{"compound": "Ba2Mg", "space_group": "I4/mmm", "method": "LDA", "remark": "doubtful: it relaxed to a cell whose proportions differ from the given one's by over 8%", "average volume per atom [Å³ per atom]": 40.8}
{"compound": "CuPt-ordered AsGa2P", "method": "GGA-PBEsol", "bulk modulus B [GPa]": 76}
{"compound": "Fe2Si", "space_group": "P-3m1", "system": "+1% biaxial strain in the (0001) plane", "method": "r²SCAN", "remark": "doubtful", "minimum optical phonon frequency ω_min at the Γ point (imaginary modes negative) [cm⁻¹]": 127.3}
{"compound": "MnCu4In", "space_group": "F-43m", "method": "GGA-PBEsol", "calculated E_g [eV]": 0.00}
{"compound": "AuSr2", "space_group": "I4/mcm", "method": "r²SCAN", "heat of formation [eV per atom]": -0.55}
{"compound": "Cd2Hg2S3Se", "space_group": "P3m1", "method": "TASK", "conduction-band effective mass [mₑ]": 0.12}
{"compound": "Mo4Ag", "space_group": "P-1", "method": "r²SCAN", "average DOS within approximately ±0.4 eV of the Fermi level [states/eV per atom]": 0.873}
{"compound": "AgAl4Y", "space_group": "Immm", "method": "GGA-PBEsol", "isotropic aggregate V_P [km/s]": 5.068, "transverse elastic wave velocity in the polycrystal [km/s]": 2.706, "Debye temperature from elastic constants [K]": 337.7}